DFT results

tetragonal KAlTe2 [I4/mcm, No. 140] by PET-OMat-S+D3(BJ) (machine-learned potential) -> formation energy -0.78 eV/atom